formula; symmetry; system; functional; remark; result
IrAl; Pm-3m; randomly placed Mg atoms on Al sites, 6.1 per 100 lattice sites, or 12% of the Al sites; DFT-PBEsol; -; "crystallographic density D_x 13.5 g/cm3; volume dilatation referred to a perfect lattice of as many sites (uncertain by no less than 0.5 percentage points) 0.6 %"
(100) surface of TiN, bare before 2.8 N per nm² were replaced by O; -; recoil ejection of TiO2 from the surface, outward-normal kick to the whole TiO₂ group incl. shared ligands, 3 Ti-N and 8 O-Ti bonds to the surface, Ti 0.22 Å below the highest atom, 0.71 nm² cell, 0 K, one trajectory, 16.18 eV recoil; r²SCAN molecular dynamics; -; maximum slab-atom displacement d_max as the TiO₂ clears the surface 0.20 Å
AlN(10-10) with adsorbed NH₂ (one per top Al) and H (one per top N); -; "reaction N-AlMe(OiPr)* + N2H4 → N-Al(OiPr)(NHNH2)* + CH4 (co-reactant's ligand exchange; following N-H* + AlMe2(OiPr) → N-AlMe(OiPr)* + CH4; the grafted Al is bonded to one N and one NH2 of the surface), in-plane supercell area 0.93 nm²"; rev-vdW-DF2//r²SCAN+rVV10; "r2SCAN+rVV10 missed its lab check on barriers; a higher saddle may lie on the way; a lower path may exist"; "activation barrier relative to the adsorbed state 1.61 eV; E_TS relative to separated reactants 1.09 eV; reverse reaction barrier relative to the adsorbed product state 1.87 eV; ΔE‡_overall, largest rise from any state to a subsequent one, desorption step included 1.61 eV"
pristine Mo(110) slab; -; band of the antisymmetric C-H stretch of CH3 bonded to N (2 modes per cell) at the reacting site before the step NMe2* → MeN=CH2* + H* (earlier: NMe2 is adsorbed alone), 1.1 nm² per periodic cell; rev-vdW-DF2; such values missed their lab check in r2SCAN+rVV10; intensity-weighted harmonic frequency ΣI_iω_i/ΣI_i 2944 cm-1
the gas-phase reaction CH3CH2NH2 → C2H5 + NH2; -; -; PBE0-D3(BJ); not checked against measurements; "heat of reaction, ΔH, at 298 K 346.0 kJ mol⁻¹; entropy of reaction at 298 K and 1 bar 178 J/(mol K)"
amorphous In-Ga mixed oxide with a molar In-to-Ga ratio of 3:1; -; O atom (neighbours In at 2.12 Å (which has 5 O), In at 2.15 Å (5 O), In at 2.21 Å (5 O), In at 2.58 Å (7 O)), sample 5, generated by quenching, no defect introduced, smeared by 1 eV, energy axis anchored to the peak position measured for ZnO; r²SCAN with a full core hole; "such values missed their lab check; a learned potential made the glass"; "O K-edge absorption threshold (taken at a cross-section of 0.25 Mb) 530.90 eV; O K-edge XAS intensity-weighted average energy (IWAE, 528–548 eV) 538.08 eV; oxygen K-edge absorption peak energy (1st of 4 peaks) 532.3 eV; O K-edge XAS peak position (peak 2 of 4) 536.8 eV; position of the 3rd of 4 oxygen K-edge X-ray absorption peaks 540.5 eV; O K-edge NEXAFS peak position (4th of 4) 544.0 eV"
interstitial O near the interface of amorphous Al2O3 on amorphous In3GaZn2O8; -; 1.4 Å into the amorphous Al2O3 from interface 2, bonded to 1 Al + 2 O at charge +2, bonded to 3 Al + 1 In at charge -2; HISS; "one site in one model; the same calculation in HSE06 missed its lab check"; "U_eff (q = +1) 0.17 eV; U_eff (q = 0) 1.56 eV"
amorphous HfO2 with 6.7 OH per nm²; -; intact adsorbed WCl6, coverage 0.84 per nm²; r²SCAN on r²SCAN+rVV10 geometries; "one small patch, and a learned potential made the glass; at best metastable, as a reacted form is lower; a bond of the surface opens"; vacuum level with the adsorbate relative to that of the adsorbate-free surface 1.59 eV
the gas-phase reaction NiI2 + H2 → NiHI + HI; -; -; CCSD(T)//PBE0-D3(BJ); "not checked against measurements; the program warned about an electronic state; a large T1 diagnostic"; ΔrH(298 K) 157.9 kJ mol⁻¹
monoclinic zirconia; -; Tc_Zr center, charge -1, spin 1, about C1 symmetry, nucleus: Tc with 6 O at 2.00 to 2.22 Å, part of the defect and with the most spin; DFT-HSE06; -; "spin density integrated over the atom's Voronoi cell 1.702 electrons; s-orbital spin population in the atom's PAW sphere 0.007 electrons; PAW-sphere p spin population of the atom 0.005 electrons; d-projected spin magnetization within the atom's PAW sphere 1.574 electrons; N_f↑ − N_f↓ in the atom's PAW sphere 0.001 electrons"
amorphous In-Ga mixed oxide with a molar In-to-Ga ratio of 1:2; -; "O atom (bonded to 3 In and 1 Ga; 3.09 Å from the defect) at an O vacancy with two H 3.5 and 4.1 Å away (charge 0; as two H on metals; the missing O was bonded to 1 In and 2 Ga; the metals nearest to the vacant site are Ga at 2.0 Å, In at 2.0 Å, Ga at 2.3 Å, In at 3.0 Å and In at 3.5 Å)"; DFT-r2SCAN; "not checked against measurements; a learned potential made the glass; with the core hole its sign may differ"; "O 1s binding energy shift in the initial-state approximation, relative to the O mean in the pristine film 0.20 eV; initial-state ΔBE(O 1s) vs. the same atom without the defect -0.02 eV"
bare RuAl (110) substrate; -; N atom (bonded to 2 H and C, and to Ru of the surface) of intact adsorbed EtNH2, at a coverage of 1.00/nm²; r²SCAN ΔSCF on r²SCAN+rVV10 geometries; not checked against measurements; "core-level N 1s binding-energy shift (relative to N bonded to 2 H and C in gaseous EtNH2, after adding the adsorbate-free surface's work function) -0.12 eV; initial-state part of the N 1s shift (relative to N bonded to 2 H and C in gaseous EtNH2, after adding the adsorbate-free surface's work function) 2.81 eV; final-state (screening) part of the N 1s shift (relative to N bonded to 2 H and C in gaseous EtNH2, after adding the adsorbate-free surface's work function) -2.93 eV"
cleavage of the Ge–Si bond by HF in water for the GeH₂(SiH₃)-SiH₃ cluster model of SiGe; -; microsolvated by 2 additional H2O, c(etchant) = 1 mol/L, direct path without an adduct; ωB97M-V/SMD//B3LYP-D4; "this method missed its lab check; the change with temperature is unreliable; ωB97M-V's barriers for Ge and SiGe are far above those from measured etch rates"; "Gibbs free energy barrier at 80 °C (largest rise from the reactants or any preceding minimum) 199.5 kJ mol⁻¹; decadic logarithm of the Eyring–Polanyi rate per bond in s⁻¹ at 80 °C with etchant at 1 mol dm⁻³ -16.6"
H-terminated Si(110) (one H per surface Si atom); -; etch step (*Si)(*SiH)2Si• + CH2F2(g) → (*Si)(*SiH)2SiF + CH2F(g) (the dangling bond taking F from CH2F2), A_cell = 1.25 nm²; HSE06-D3(BJ)//r²SCAN+rVV10 with a CCSD(T) cluster correction; not checked against measurements; "reactant adsorption energy (negative if bound) -0.13 eV; reaction energy ΔE_r (free reactants → free products) -0.60 eV; energy of the adsorbed products relative to the separated reactants -0.71 eV; desorption energy E_des of the volatile product 0.11 eV"
amorphous In-Zn mixed oxide with a molar In-to-Zn ratio of 2:1; -; Zn atom (bonded to 5 O at 2.03 to 2.25 Å) (the higher in coupling of 2 such), defect-free quenched configuration #5; LAK on r²SCAN geometries; "such values missed their lab check; a learned potential made the glass"; electric quadrupole interaction constant C_Q(⁶⁷Zn) 20.7 MHz
atomic S on the W(100) surface; -; 1.2 S atoms/nm², most stable site; RPBE on rescaled rev-vdW-DF2 geometries; the same calculation in rev-vdW-DF2 missed its lab check on pure metals; adsorption energy of S relative to H₂S(g) − H₂(g) (negative = exothermic) -2.63 eV
amorphous In-Ga-Zn oxide (In:Ga:Zn = 3:1:1); -; O atom (neighbours Ga at 1.85 Å (which has 4 O), In at 2.08 Å (6 O), In at 2.14 Å (5 O), In at 2.59 Å (5 O)), defect-free, quenched sample 8, 1 eV broadening, energy scale calibrated to ZnO's measured peak; LAK with a full core hole on r²SCAN geometries; "such values missed their lab check; a learned potential made the glass"; "O K-edge absorption threshold (taken at a cross-section of 0.25 Mb) 532.36 eV; O K-edge XAS intensity-weighted average energy (IWAE, 528–548 eV) 538.36 eV; oxygen K-edge absorption peak energy (1st of 2 peaks) 534.1 eV; O K-edge XAS peak position (peak 2 of 2) 537.3 eV"
bixbyite indium oxide; No. 206; As_O center, total magnetization (μB): 0 for q = +5, 1 for q = +4, metastable minimum for q = +5; DFT-HSE06; "it has rearranged away from the named sites; one charge is never the lowest (negative U); an unsure charge correction; one vibration describes it poorly; the host also self-traps holes; from an extrapolated curve; such barriers missed their lab check, and real ones can be far lower"; Marcus-theory energy barrier to hole capture, initial charge +4 0.00 eV
Al1 Mo3; No. 223; Be_Mo center; DFT-r2SCAN; not checked against measurements; defect formation energy of dissolved Be, chemical potentials fixed by bulk Be and bulk Mo 1.73 eV
pristine Ru(0001) slab; -; band of the up-and-down vibration of H bonded to three Ru (one mode per cell) at the reacting site after the step Et* → CH2=CH2* + H* (earlier: Et is adsorbed alone), 1.0 nm² per periodic cell; DFT-PBEsol; "not checked against measurements; the product may have lower forms"; infrared intensity per cell for polarization perpendicular to the surface 0.0 km/mol
amorphous Ru24Ta36C40; -; melt-quenched; DFT-PBEsol; "some light atoms bonded to each other; one sample is partly crystalline; a learned potential made the glass"; "typical Ru–Ru nearest-neighbor distance 2.68 Å; typical nearest-neighbor distance d_NN from Ru sites to Ta atoms 2.69 Å; typical nearest-neighbor distance d_NN from Ru sites to C atoms 2.03 Å; typical Ta–Ta nearest-neighbor distance 2.94 Å; typical nearest-neighbor distance d_NN from Ta sites to C atoms 2.13 Å; typical C–C nearest-neighbor distance 2.77 Å"
reaction Ni(tmeda)Cl2* → Ni(tmeda)Cl* + Cl* on Ni/Si-terminated NiSi(111) precovered with 5.2 CH3 per nm²; -; 1.54 nm² cell, tmeda: tetramethylethylenediamine; harmonic transition-state theory on RPBE//rev-vdW-DF2; "DFT didn't follow the whole path; may be too fast, as any rise to the separated fragments isn't counted; may be bound too weakly, as this method favours another spin"; log10(reaction probability per collision from the gas) at 300 °C, site blocking by the layer ignored -24.3
a regular As-As bond near the interface of Al2O3 on As-terminated GaAs(001); -; 1.0 Å into the GaAs from interface 1, the upper As-terminated (001) face of GaAs against Al2O3, total charge 0, reaction: among the atoms of As-As + HF, a step that breaks As-H and forms As-H; RPBE; "one path at one site in one model; not checked against measurements"; energy of the final state relative to the initial state 0.49 eV
hafnium silicate (HfSiO₄); No. 141; Sb_Hf center, total spin moment of 1 μB in the -2 charge state and 0 μB in the -3 charge state; DD-r²SCAN; "one charge is never the lowest (negative U); a lower electronic state was found; such values missed their lab check"; "vertical photoionization energy for electron emission from charge state -3 3.97 eV; vertical emission energy for radiative hole capture at charge state -3 4.61 eV"
gas-phase abstraction Ru(C2H5)Cp(CO)2 + Br → Ru(CH3CH)Cp(CO)2 + HBr; -; -; collision-limit rate theory on PW6B95-D3(BJ)//ωB97X-D3(BJ); "not checked against measurements; no saddle was found, and the real rate may be far lower"; "log10 of an upper limit on the rate constant (cm³ molecule⁻¹ s⁻¹) at 100 °C in the high-pressure limit -12.9; log10 of an upper limit on the rate constant (cm³ molecule⁻¹ s⁻¹) at 200 °C in the high-pressure limit -11.7; log10 of an upper limit on the rate constant (cm³ molecule⁻¹ s⁻¹) at 300 °C in the high-pressure limit -11.0; log10 of an upper limit on the rate constant (cm³ molecule⁻¹ s⁻¹) at 400 °C in the high-pressure limit -10.4"
α-cristobalite SiO2(101) with 4.9 single silanols per nm²; -; "reaction O-Y(C5H5)2* + H2O → O-Y(C5H5)(OH)* + CpH (co-reactant's ligand exchange; following O-H* + YCp3 → O-Y(C5H5)2* + CpH; the grafted Y is bonded to one O and one OH of the surface), 1.63 nm² cell"; HSE06-D3(BJ)//r²SCAN+rVV10 with a ωB97M-V cluster correction; "r2SCAN+rVV10 missed its lab check on barriers; the path ends above the lowest product, and the step's own rise may be far lower"; effective activation barrier E_eff (maximum height of any state above any preceding state, desorption included) 1.86 eV
4H-SiC(0001), with one H on each top Si atom, after replacing 9.2 H per nm² by Br; -; removal of one surface atom as SiBr(g), 0.98 nm² cell; HSE06//r²SCAN+rVV10; "not checked against measurements; a rebuilt layer, which a real surface needn't reach; an upper bound; on the hexagonally stacked one of this polytype's two terraces"; minimum removal energy over the sites sampled, any ligands coming from the surface 6.66 eV
gaseous Rh(OOH)Cl2; -; -; ωB97X-D3(BJ); a ground state's spin is unsure; net dipole moment 3.31 D
zinc-blende GaP; F-43m; Nb on Ga's site; r²SCAN with HSE06 band edges; "less sure for a partly filled d or f shell; a charge may not be stable"; "(2+/+) defect level above the top of the valence band 0.10 eV; (2+/+) defect level below the bottom of the conduction band 2.16 eV"
gas-phase insertion pathway from B(CH₃)₃ + SiF₂ to CH₃B(CH₃)SiF₂CH₃; -; -; ωB97X-D3(BJ); -; "ΔS_rxn at 298 K and 1 bar -150.6 J/(mol K); zero-point energy difference (products minus reactants) 6.6 kJ mol⁻¹"
a-InGaZnO₄ (cooling rate 3 K/ps); -; "O atom (neighbours Ga at 1.78 Å (which has 4 O), Zn at 1.98 Å (4 O), In at 2.08 Å (6 O); 3.25 Å from the defect) at an O vacancy with one H 3.4 Å away (charge -1; as H on metal; the missing O was bonded to 2 Ga and 2 Zn; the metals nearest to the vacant site are Zn at 1.3 Å, Zn at 1.6 Å, Ga at 2.3 Å, In at 2.8 Å and Ga at 3.2 Å)"; LAK on r²SCAN geometries; "such values missed their lab check; a learned potential made the glass; it may ionize in a larger cell; metals trap two of the electrons, and in HSE06 such forms are almost never as stable as charge +1"; "¹⁷O quadrupole coupling constant (C_Q) 4.42 MHz; electric-field-gradient (EFG) asymmetry η 0.51"
reaction Ir(hfac)(CO)2(g) + 15/2 N2O(g) → Ir(s) + 5/2 CF2O(g) + 9/2 CO2(g) + 15/2 N2(g) + HF(g); -; hfac: hexafluoroacetylacetonate; ωB97M-V with measured sublimation enthalpies; this method missed its lab check; Δ_rH(298 K) -24.08 eV